DFT results

alpha-Al2O3 (space group R-3c), interstitial Ag, net spin 1 μB at charge +2 and 0 μB at charge +1 | HSE06 (remark: the same atoms are lower as another defect; from an extrapolated curve; such barriers missed their lab check, and real ones can be far lower) | hole capture barrier E_b (classical, CCD, initial charge state q = +1): 0.10 eV
4H-SiC, complex formed by a vacancy on the Si sublattice and interstitial F, on the hexagonal site of Si, net spin 1 μB at charge 0 and 2 μB at charge -1 | DD-r2SCAN (remark: the spin is unsure; may be a broken-symmetry spin state; from an extrapolated curve; such barriers missed their lab check, and real ones can be far lower) | hole capture barrier E_b (classical, CCD, initial charge state q = -1): 1.66 eV
wurtzite GaN (space group P63mc), Fe on Ga's site next to In on Ga's site, net spin 4 μB at charge +1 and 5 μB at charge 0 | HSE06 (remark: such barriers missed their lab check, and real ones can be far lower) | classical electron capture barrier at charge +1 from the configuration coordinate diagram: 2.46 eV
rutile (TiO2), substitutional Rh impurity at the Ti site, net spin 3 μB at charge +2 and 2 μB at charge +1 | r2SCAN (remark: depends on the cell's size; such barriers missed their lab check, and real ones can be far lower) | classical electron capture barrier at charge +2 from the configuration coordinate diagram: 0.90 eV
ordered Hf0.5Zr0.5O2 (space group Pc), substitutional S impurity at the O site, on the O site with 2 Hf + 1 Zr neighbours at a mean 2.11 Å, net spin 0 μB at charge +2 and 1 μB at charge +1, in a metastable form at charge +1 | HSE06 (remark: a lower electronic state was found; one charge is never the lowest (negative U); the carrier changes its orbital on the way; one vibration describes it poorly; from an extrapolated curve; such barriers missed their lab check, and real ones can be far lower) | classical electron capture barrier at charge +2 from the configuration coordinate diagram: 0.02 eV
m-ZrO2, substitutional Ag impurity at the Zr site, net spin 0 μB at charge -1 and 1 μB at charge -2 | DD-r2SCAN (remark: such barriers missed their lab check, and real ones can be far lower) | classical electron capture barrier at charge -1 from the configuration coordinate diagram: 1.39 eV | Marcus electron-capture barrier, q = -1: 1.26 eV
beta-Ga2O3 (space group C2/m), Al on Ga's site next to a vacancy of O, on the Ga site with 6 O neighbours at a mean 2.00 Å and the O site with 4 Ga neighbours at a mean 2.01 Å, net spin 0 μB at charge +2 and 1 μB at charge +1, in a metastable form at charge +1 | HSE06 (remark: one charge is never the lowest (negative U); it has rearranged away from the named sites; the pair isn't bound at some charges; from an extrapolated curve; such barriers missed their lab check, and real ones can be far lower) | classical electron capture barrier at charge +2 from the configuration coordinate diagram: 0.10 eV | Marcus electron-capture barrier, q = +2: 0.12 eV